Simulation summary

When the (P_N–Beᵢ) defect complex in wurtzite gallium nitride (charge +2, Cs symmetry, atom: the defect's Be, with 3 N and 6 Ga as neighbours) is calculated with DFT (r2SCAN), the highest single-atom vibrational wavenumber with all other atoms frozen is 695 cm^-1, the Einstein wavenumber along the intermediate principal axis (all other atoms fixed) is 679 cm^-1 and the lowest vibrational wavenumber from the single-atom partial Hessian (all other atoms frozen) is 449 cm^-1. When diffusion of the interstitial H along the coincidence interface of Si-terminated NiSi2(111) with N-terminated TiN(111) (7:12 surface unit cells, twist angle 10.9°, in-plane strain in TiN of -2.8% and -2.8%) is calculated with RPBE (remark: the same calculation in r2SCAN missed its lab check; an idealized interface), the segregation energy relative to the same defect in bulk NiSi₂ (negative = favourable) is -1.62 eV.